Formula, System, Method, Remark, C Bader charge (ground state) [e], "Bader charge on core-ionised C, counting the hole's positive charge [e]", Increase in the adsorbate's Bader electron population with the core hole (an overestimate of the charge transfer)
(101) surface of α-cristobalite SiO2 bearing 2.4 trimethylsiloxy and 2.4 OH groups per square nanometer, "C atom (in C4F6; bonded to 2 F and C, and to C of the surface) of reacted hexafluorobutadiene (turned into C5H3F6 (with CH3 from the slab, on Si)), coverage = 0.61/nm2", r²SCAN on r²SCAN+rVV10 geometries, one of several forms of this termination; other products may be lower, 1.09, 0.16, 0.63